DFT results

r2SCAN+D3(BJ) predicts that Zn$_3$HgMgSe$_5$ (R3m) (remark: doubtful: it includes the strain energy of another functional's geometry) has a formation energy of -0.81 eV atom⁻¹.